Calculated properties

Within LDA, a Hf6PdGa2(10-10) slab (P-62m, No. 189) (13.5 Å thick film) is found to have a D(E) averaged from about 0.2 eV below to about 0.2 eV above EF of 1.152 states/eV per atom.
Zr3Pt3ZnAl2 (Amm2) was studied in PET-OMat-S (machine-learned potential), where its bulk modulus B0 equals 147 GPa.